DFT results

Formula & Space group & Case & Functional & Remark & ω_max(Γ) [cm-1] \\
\hline
Ca3N2 & P-3m1 & -1.2% (10-10) biaxial strain & HSE06 & without LO-TO splitting & 427 \\